Simulation summary

Sr2CdAlBi4 (I-4m2) was studied in TPSS, where its calculated energy band gap equals 0.00 eV.
Within HSE06 hybrid DFT, an isolated sheet of S3Sb2 is found to have a calculated energy band gap of 1.08 eV.
rhombohedral ordered Mg0.5Cd0.25Zn0.25O (R3m, #160) was studied in LAK, where its calculated energy band gap equals 2.14 eV.
In the lab, GaN (P63mc) shows a band gap of 3.39 eV (300 K). Within PBE+SOC, B1 GaN is found to have a calculated energy band gap of 0.61 eV.